formula & symmetry & case & theory & remark & result \\
\hline
ZrSiO4 & I41/amd & Sc on Si's site, with the pure elements as reservoirs & r²SCAN with HSE06 band edges & not converged with the cell's size; not checked against measurements & energy of defect formation with the Fermi level at the gap centre 1.19 eV; favoured charge state with the Fermi energy at the middle of the band gap -1 e \\
rhombohedral lanthanum aluminum oxide & R$\bar{3}$c, No. 167 & tungsten at the aluminum position ($\mathrm{W_{Al}}$), chemical potentials referenced to the elemental phases & r²SCAN with HSE06 band edges & not checked against measurements & energy of defect formation with the Fermi level at the gap centre 3.37 eV; favoured charge state with the Fermi energy at the middle of the band gap 3 e \\
Ge$_4$Se$_3$S & P$\bar{1}$, No. 2 & tin at the sulfur position ($\mathrm{Sn_{S}}$), ordered structure, atoms exchanged with the bulk elements & r²SCAN+rVV10 with HSE06 band edges & a lower state may be missing; not checked against measurements & energy of defect formation with the Fermi level at the gap centre 2.34 eV; favoured charge state with the Fermi energy at the middle of the band gap -1 e \\
cubic BAs & F-43m & Ir on B's site, with the pure elements as reservoirs & rev-vdW-DF2 with HSE06 band edges & not checked against measurements & energy of defect formation with the Fermi level at the gap centre 3.24 eV; favoured charge state with the Fermi energy at the middle of the band gap 0.00 e \\
2H-molybdenum(IV) telluride & - & iodine at the tellurium position ($\mathrm{I_{Te}}$), chemical potentials referenced to the elemental phases & rev-vdW-DF2 with HSE06 band edges & not checked against measurements & energy of defect formation with the Fermi level at the gap centre 0.72 eV; favoured charge state with the Fermi energy at the middle of the band gap 1 e \\
MgZnO$_2$ & Pmc2$_1$, No. 26 & lead at the zinc position ($\mathrm{Pb_{Zn}}$), ordered structure, atoms exchanged with the bulk elements & rev-vdW-DF2 with HSE06 band edges & not checked against measurements & energy of defect formation with the Fermi level at the gap centre 2.10 eV; favoured charge state with the Fermi energy at the middle of the band gap 1 e \\
rhombohedral BaTiO3 & R3m & Rh on Ba's site, with the pure elements as reservoirs & r²SCAN with HSE06 band edges & not checked against measurements & energy of defect formation with the Fermi level at the gap centre 7.42 eV; favoured charge state with the Fermi energy at the middle of the band gap 1 e \\
HfZrO$_4$ (hafnium zirconate) & P$\bar{1}$, No. 2 & platinum at the zirconium position ($\mathrm{Pt_{Zr}}$), ordered structure, atoms exchanged with the bulk elements & r²SCAN with HSE06 band edges & not checked against measurements & energy of defect formation with the Fermi level at the gap centre 10.52 eV; favoured charge state with the Fermi energy at the middle of the band gap 0.00 e \\
InAl$_3$P$_4$ & P$\bar{4}$3m, No. 215 & gallium at the indium position ($\mathrm{Ga_{In}}$), ordered structure, atoms exchanged with the bulk elements & rev-vdW-DF2 with HSE06 band edges & not checked against measurements & energy of defect formation with the Fermi level at the gap centre -0.53 eV; favoured charge state with the Fermi energy at the middle of the band gap 0.00 e \\
GaAlSb$_2$ & P$\bar{4}$m2, No. 115 & indium at the aluminum position ($\mathrm{In_{Al}}$), ordered structure, atoms exchanged with the bulk elements & DFT-HSE06 & not checked against measurements & energy of defect formation with the Fermi level at the gap centre 0.26 eV; favoured charge state with the Fermi energy at the middle of the band gap 0.00 e; E$_f$(q = 0, E$_F$ = E$_{VBM}$) 0.26 eV \\
zinc blende cadmium(II) sulfide & - & interstitial argon ($\mathrm{Ar_{i}}$), chemical potentials referenced to the elemental phases & rev-vdW-DF2 with HSE06 band edges & a lower state may be missing; not checked against measurements & energy of defect formation with the Fermi level at the gap centre 2.68 eV; favoured charge state with the Fermi energy at the middle of the band gap 0.00 e \\
3R-molybdenum(IV) sulfide & - & scandium at the molybdenum position ($\mathrm{Sc_{Mo}}$), chemical potentials referenced to the elemental phases & rev-vdW-DF2 with HSE06 band edges & not checked against measurements & energy of defect formation with the Fermi level at the gap centre -0.29 eV; favoured charge state with the Fermi energy at the middle of the band gap -1 e \\
Al$_8$SbAs$_7$ & F$\bar{4}$3m, No. 216 & iodine at the arsenic position ($\mathrm{I_{As}}$), ordered alloy, Wyckoff 4b, NN: 4 Al, d$_{avg}$ = 2.48 Å, Δμ$_i$ = 0 vs. pure elements & DFT-HSE06 & not checked against measurements & energy of defect formation with the Fermi level at the gap centre 1.93 eV; favoured charge state with the Fermi energy at the middle of the band gap 2 e; E$_f$(q = +2, E$_F$ = E$_{VBM}$) 0.27 eV; E$_f$(q = +1, E$_F$ = E$_{VBM}$) 1.59 eV; E$_f$(q = 0, E$_F$ = E$_{VBM}$) 3.05 eV \\
Ta3N5 & Cmcm & Au on Ta's site, on the 8f site with 6 N neighbours at a mean 2.09 Å, with the pure elements as reservoirs & DFT-HSE06 & a hybrid suits this metal reservoir poorly; not checked against measurements & energy of defect formation with the Fermi level at the gap centre 9.88 eV; favoured charge state with the Fermi energy at the middle of the band gap 0.00 e; E$_f$(q = 0, E$_F$ = E$_{VBM}$) 9.88 eV; E$_f$(q = -2, E$_F$ = E$_{VBM}$) 12.39 eV; E$_f$(q = -4, E$_F$ = E$_{VBM}$) 15.46 eV \\
Ge4SeS3 & P-1 & Br on Se's site, an ordered alloy, with the pure elements as reservoirs & DFT-HSE06 & not checked against measurements & energy of defect formation with the Fermi level at the gap centre 0.41 eV; favoured charge state with the Fermi energy at the middle of the band gap 1 e; E$_f$(q = +1, E$_F$ = E$_{VBM}$) -0.41 eV; E$_f$(q = -1, E$_F$ = E$_{VBM}$) 2.56 eV \\
orthorhombic antimony(III) selenide & - & fluorine at the selenium position ($\mathrm{F_{Se}}$), 4c Wyckoff site, 3 Sb neighbors at an average of 2.87 Å, chemical potentials referenced to the elemental phases (Δμ$_i$ = 0) & DFT-HSE06 & not checked against measurements & energy of defect formation with the Fermi level at the gap centre -2.35 eV; favoured charge state with the Fermi energy at the middle of the band gap 1 e; E$_f$(q = +1, E$_F$ = E$_{VBM}$) -3.07 eV; E$_f$(q = -1, E$_F$ = E$_{VBM}$) -0.69 eV \\
rhombohedral Bi2Te3 & R-3m & Re on Bi's site, with the pure elements as reservoirs & DFT-HSE06 & a hybrid suits this metal reservoir poorly; not checked against measurements & energy of defect formation with the Fermi level at the gap centre 1.84 eV; favoured charge state with the Fermi energy at the middle of the band gap 1 e; E$_f$(q = +1, E$_F$ = E$_{VBM}$) 1.41 eV; E$_f$(q = 0, E$_F$ = E$_{VBM}$) 2.10 eV \\
InSb (indium monoantimonide) & - & interstitial manganese ($\mathrm{Mn_{i}}$), chemical potentials referenced to the elemental phases & r²SCAN+rVV10 with HSE06 band edges & an unsure finite-size correction; a lower state may be missing; not checked against measurements & energy of defect formation with the Fermi level at the gap centre 0.56 eV; favoured charge state with the Fermi energy at the middle of the band gap 2 e \\
Al2SbAs & P-4m2 & Co on Al's site, an ordered alloy, with the pure elements as reservoirs & r²SCAN+rVV10 with HSE06 band edges & not checked against measurements & energy of defect formation with the Fermi level at the gap centre 1.83 eV; favoured charge state with the Fermi energy at the middle of the band gap -1 e \\
MgZn$_3$Se$_4$ & P$\bar{4}$3m, No. 215 & gallium at the magnesium position ($\mathrm{Ga_{Mg}}$), ordered structure, atoms exchanged with the bulk elements & r²SCAN with HSE06 band edges & not checked against measurements & energy of defect formation with the Fermi level at the gap centre 1.38 eV; favoured charge state with the Fermi energy at the middle of the band gap 1 e \\
Zn$_4$SeS$_3$ & P$\bar{4}$3m, No. 215 & silicon at the zinc position ($\mathrm{Si_{Zn}}$), ordered structure, atoms exchanged with the bulk elements & r²SCAN with HSE06 band edges & not checked against measurements & energy of defect formation with the Fermi level at the gap centre 2.10 eV; favoured charge state with the Fermi energy at the middle of the band gap 2 e \\
ferroelectric LiNbO3 & R3c & interstitial Mo, with the pure elements as reservoirs & DFT-HSE06 & a lower state may be missing; an unsure finite-size correction; the guest may have taken a host atom's site; a hybrid suits this metal reservoir poorly; not checked against measurements & energy of defect formation with the Fermi level at the gap centre -2.57 eV \\
GaAl3P4 & P-43m & Be on Al's site, an ordered alloy, with the pure elements as reservoirs & r²SCAN with HSE06 band edges & not checked against measurements & energy of defect formation with the Fermi level at the gap centre 1.09 eV; favoured charge state with the Fermi energy at the middle of the band gap -1 e \\
HfSiO$_4$ (hafnium(IV) silicate) & I4$_1$/amd, No. 141 & palladium at the silicon position ($\mathrm{Pd_{Si}}$), chemical potentials referenced to the elemental phases & DFT-HSE06 & a hybrid suits this metal reservoir poorly; not checked against measurements & energy of defect formation with the Fermi level at the gap centre 10.18 eV; favoured charge state with the Fermi energy at the middle of the band gap -1 e; E$_f$(q = +1, E$_F$ = E$_{VBM}$) 10.37 eV; E$_f$(q = 0, E$_F$ = E$_{VBM}$) 11.46 eV; E$_f$(q = -1, E$_F$ = E$_{VBM}$) 13.81 eV; E$_f$(q = -2, E$_F$ = E$_{VBM}$) 17.49 eV \\